Computed values

1. Mo2SSe3 (Pmc21), sheet, 1 layer: r2SCAN+D3(BJ) energy of cleavage 0.45 J/m2
2. auricupride (Cu₃Au): r2SCAN+SOC electronic DOS in a window of about ±0.4 eV centered on the Fermi energy 0.277 states/eV per atom
3. MgCd3Se2Te2 (P3m1), S substituting for Se (site 1 of 4), 1 in 12: HSE06 hybrid DFT substitution energy 0.07 eV
4. PbCa₄Te₅ (100) surface (#139), 9.0-Å-thick slab: DFT-LDA (remark: doubtful: it includes the strain energy of another functional's geometry) surface energy 0.66 J/m2
5. Sr₂P (#227): DFT (PBEsol) (remark: without LO-TO splitting) highest Γ-point phonon frequency 263 1/cm
6. SrIn2Bi, (100) film, about 10 Å thick (on the ordered crystal's own axes), with Ga for the outermost In: DFT (PBEsol) ⟨dNN⟩ 2.986 Å, thickness t measured between outermost atomic centres 7.570 Å, nearest-neighbour distance from a substitution site to the rest of the slab 2.793 Å
7. Pd₆La₂P (0001) surface (#166), 17.0-Å-thick slab: OFR2 calculated VBM–CBM gap 0.00 eV
8. Ru₇Ta₆ (101̄1) surface (#166), 8.7-Å-thick slab: DFT (PBEsol) surface energy 2.85 J/m2